DFT results

Q: What does hybrid DFT (HSE06) give for an O vacancy (charge +1; the missing O was bonded to 3 In and 1 Zn; nearest metals In at 1.6 Å, In at 2.0 Å, In at 2.8 Å, Zn at 2.8 Å and Zn at 3.3 Å) in low-density a-InGaZnO4 (ρ = 5.24 g/cm³) (remark: not checked against measurements; a learned potential made the glass)?
A: The Eq − ½(E_(q−1) + E_(q+1)) (> 0: charge state q never stable) is 1.37 eV.